First-principles data

[PW6B95-D3(BJ)//ωB97X-D3(BJ)] the product complex of the gas-phase abstraction Ti(CH3)Cl3 + NH2 → Ti(CH2)Cl3 + NH3, doublet (remark: not checked against measurements): relative enthalpy ΔH at 298 K (isolated reactants taken as zero) = -92.9 kJ/mol